DFT results

Task: estimate the PBEsol result for cubic Mn3GeC in No. 221.
Answer: calculated energy gap 0.0 eV